Computed values

LuO3 [Cmcm] was studied in r2SCAN, where its density of states within about 0.2 eV of the Fermi energy equals 1.060 states/eV per atom. Within r2SCAN+rVV10, B5N4Sb [Imm2] (lattice parameters set to B5N4As values) is found to have a density of states within about 0.2 eV of the Fermi energy of 0.099 states/eV per atom. Mo3Ir [P2/m] was studied in r2SCAN, where its density of states within about 0.2 eV of the Fermi energy equals 0.926 states/eV per atom and its average Fermi velocity equals 4.250 10⁵ m/s. Within WC, Ir3Cu [R-3m] (lattice parameters set to Ir3Pt values) is found to have a density of states within about 0.2 eV of the Fermi energy of 0.877 states/eV per atom and an average Fermi velocity of 5.165 10⁵ m/s. HfRu2Si2 [I4/mmm] was studied in r2SCAN+rVV10, where its density of states within about 0.2 eV of the Fermi energy equals 0.301 states/eV per atom. TiPtPd2 [P4/mmm] was studied in PBEsol, where its density of states within about 0.2 eV of the Fermi energy equals 0.388 states/eV per atom, its average Fermi velocity equals 2.446 10⁵ m/s, its Hill-averaged shear modulus G_H equals 113.7 GPa, its isotropic Young's modulus in the Voigt–Reuss–Hill (VRH) scheme equals 292.4 GPa, its elastic stiffness constant C11 equals 338.6 GPa and its elastic stiffness constant C12 equals 180.1 GPa. Within WC, CaCuO2 [P4/mmm] is found to have a density of states within about 0.2 eV of the Fermi energy of 0.177 states/eV per atom and an average Fermi velocity of 6.672 10⁵ m/s. Within HSE06, La2InCuSi2 [P-6m2] (lattice parameters set to La2AgCuSi2 values) is found to have a density of states within about 0.2 eV of the Fermi energy of 0.550 states/eV per atom.